DFT results

* trigonal NiZnInBi [#156], (112̄0) face, 6.4 Å thin film: AM05 (remark: doubtful: it includes the strain energy of another functional's geometry) surface energy 0.93 J/m²
* Ge2SeTe [Cm], (010) surface, 10.1 Å film: LDA (remark: doubtful: it includes the strain energy of another functional's geometry) surface energy 0.50 J/m²
* trigonal Sn₂GeSeTe₂ [#156], (112̄0) face, 8.7 Å thin film: PET-OMat-S (machine-learned potential) surface energy 0.17 J/m²
* rhombohedral MgGeN₂ [#166], (101̄0) face, 5.1 Å thin film: PBEsol surface energy 1.82 J/m²